First-principles data

ωB97X-D3(BJ) predicts that gaseous GaMePh⁻ (singlet, anion of: methyl(phenyl)gallium) has a ZPE correction of 3.376 eV.

ωB97X-D3(BJ) predicts that gaseous Y(EtCp)2⁻ (singlet, anion of: bis(ethylcyclopentadienyl)yttrium) has a ZPE correction of 7.642 eV.

ωB97X-D3(BJ) predicts that gaseous SiF(NMe2)3 (name: tris(dimethylamino)fluorosilane) has a ZPE correction of 6.898 eV.

ωB97X-D3(BJ) gives gaseous Y(iPr-fmd)2⁻ (singlet, anion of: bis(N,N'-diisopropylformamidinato)yttrium) (remark: a ground state's spin is unsure; more diffuse functions might bind the anion more; the ion is at best metastable) a ZPE correction of 11.772 eV.

ωB97X-D3(BJ) gives gaseous AsH(OH)⁻ (singlet, anion of: hydrido(hydroxo)arsenic) a ZPE correction of 0.536 eV.

ωB97X-D3(BJ) gives gaseous MnH(CO)3⁺ (sextet, cation of: tricarbonylhydridomanganese) (remark: a ground state's spin is unsure) a ZPE correction of 0.710 eV, a min. harmonic vib. freq. of 35 cm-1 and a highest harmonic frequency of 2337 cm-1.

ωB97X-D3(BJ) gives gaseous GeEt2⁻ (doublet, anion of: diethylgermanium) a ZPE correction of 3.484 eV.

ωB97X-D3(BJ) predicts that gaseous AlMe2(iBu) (name: isobutyldimethylaluminium) has a ZPE correction of 5.248 eV.

ωB97X-D3(BJ) gives gaseous SiEtF3⁻ (doublet, anion of: ethyltrifluorosilane) (remark: the ion is at best metastable) a ZPE correction of 1.982 eV.

ωB97X-D3(BJ) predicts that gaseous CoI⁻ (quartet, anion of: cobalt monoiodide) (remark: a ground state's spin is unsure) has a ZPE correction of 0.011 eV and a vibrational wavenumber in the harmonic approximation of 177 cm-1.

ωB97X-D3(BJ) predicts that gaseous GaMe2(OH2)⁻ (singlet, in loosely held pieces, anion of: aquadimethylgallium) has a ZPE correction of 2.486 eV.

ωB97X-D3(BJ) predicts that gaseous GaCl2(OH) (name: dichloro(hydroxo)gallium) has a ZPE correction of 0.448 eV, a min. harmonic vib. freq. of 126 cm-1 and a highest harmonic frequency of 3893 cm-1.

ωB97X-D3(BJ) predicts that gaseous TiF2(NH3)⁻ (doublet, anion of: amminedifluorotitanium) has a ZPE correction of 1.092 eV, a min. harmonic vib. freq. of 64 cm-1 and a highest harmonic frequency of 3433 cm-1.

ωB97X-D3(BJ) predicts that gaseous Ti(C5Me5)(OMe)2 (name: dimethoxo(pentamethylcyclopentadienyl)titanium) has a ZPE correction of 8.381 eV.

ωB97X-D3(BJ) predicts that gaseous SnMe3(SiMe3)⁻ (doublet, anion of: trimethyl(trimethylsilyl)tin) (remark: the ion is at best metastable) has a ZPE correction of 5.865 eV.

ωB97X-D3(BJ) gives gaseous SiH(OMe)3 (name: trimethoxysilane) a ZPE correction of 3.754 eV.